Calculated properties

SiO$_2$ on (001) silicon (model 2), Si atom (bonded to 1 H at 1.65 Å, 1 O at 1.72 Å and 3 Si at 2.39 to 2.43 Å; bonded to the added H; 2.1 Å into the Si from the interface) at interstitial H (charge -1; 3.1 Å into the Si from the interface) in a stack by r2SCAN ΔSCF on HSE06 geometries (remark: atoms' shifts narrowly missed their lab check; one small model of the interface; the frozen core made Si's shifts 12% too large in test molecules) → core-level Si 2p binding-energy shift (relative to the same atom without the defect) -1.00 eV